copper zinc oxide CuZnO2 (P3m1) by DFT-PBE => DOS at EF 0.687 states/eV per atom, maximum site-projected spin moment 0.449 μ_B
yttrium aluminum nitride YAlN2 (P3m1) by WC (remark: doubtful: it includes the strain energy of another functional's geometry) => ΔHf -1.33 eV atom⁻¹